Computed values

[ωB97M-V/SMD//B3LYP-D4] transition state in the aqueous cleavage of Ge-Si in the GeH2(SiH3)-SiH3 model cluster of SiGe by the HF2⁻ ion, 1 further explicit water, etchant at 1 mol/L, direct path with no adduct; at this point: Si-F forms, Ge-F forms, Ge-Si breaks and H transfer: Ge-Si WBO (bond to leaving group) = 0.10, IAO net charge q(Ge) of the central atom = 0.66 e, IAO-derived partial atomic charge on the Si being displaced = -0.01 e, Wiberg index of the developing Ge···F bond = 0.52